- Mn2Al2Ge (P-3m1): DFT-PBEsol ΔHf -0.16 eV per atom
- NbAlN2 (P3m1): MS-PBEl ΔHf -0.80 eV per atom
- Sr4O2SBr2 (C2/m): rSCAN (remark: doubtful: it includes the strain energy of another functional's geometry) ΔHf -2.66 eV per atom
- Mg4Pt3AuAlGa (P1): r2SCAN+SOC ΔHf -0.76 eV per atom
- Cu3PTe4 (P-43m): DFT-PBEsol ΔHf 0.04 eV per atom
- Pb3CdSe3Te (R3m): optB88-vdW ΔHf -0.54 eV per atom
- MgAl2Si2 (P-3m1): DFT (LDA) ΔHf -0.02 eV per atom
- Ti4VIr3 (I4/mmm): BLYP (remark: doubtful: it includes the strain energy of another functional's geometry) ΔHf -0.77 eV per atom